compound; space group; method; density [g/cm³]; energy above competing phases [meV/atom]; cohesive energy [eV/atom]; states at Fermi level [per eV per atom]
IrNiCl6; P-31c; r²SCAN+rVV10; 4.50; -27; 3.41; 0.64